Calculated properties

a free-standing (110) film of 4 cation layers cut from non-polar orthorhombic (Pbcn) HfO2, indexed on a 4.9 × 5.7 × 5.2 Å cell, with 2 H2O taken up on each face per 39 Å² cell | r2SCAN on r2SCAN+rVV10 geometries (remark: the same calculation in r2SCAN+rVV10 missed its lab check) | γ_surf (mean of both faces, relative to the crystal and free H2O at 0 K): -0.02 J m⁻² | ΔE per adsorbed H2O with respect to the clean film (negative when adsorption is favored): -1.998 eV